Calculated properties

| Compound | Case | Functional | Remark | Quadrupole coupling eQVzz/h of ⁹¹Zr [MHz] | Net spin on the atom (in its Voronoi cell) [electrons] |
|---|---|---|---|---|---|
| monoclinic ZrO₂ | nearest-neighbor Hf_Zr–Ge_Zr pair, charge -1, spin 1/2, about C1 symmetry, nucleus: Zr with 7 O at 2.04 to 2.28 Å, 3.65 Å from the atom with the most spin | PBEsol on HSE06 geometries | this charge is never the stable one | -21.0 | 0.014 |